ZnSiN2 in No. 160, at 3 GPa
functional: GW (G₀W₀@r2SCAN)
theoretical band gap: 2.31 eV

Na3InI3Cl3 in P1
functional: GGA-PBEsol
theoretical band gap: 1.73 eV